Computed values

compound; symmetry; theory; result
monoclinic Bi1 Se1 Te1; C2/m; r²SCAN; V/N 32 A^3/atom
Ca3Si5; P-62m; r²SCAN; "crystallographic density Dx 2.422 g cm⁻³; average distance from each atom to its closest neighbor 2.642 Å; cell length a 6.940 Å; length of lattice vector c 4.285 Å; mean Ca-site bond distance (CN = 10) 3.152 Å"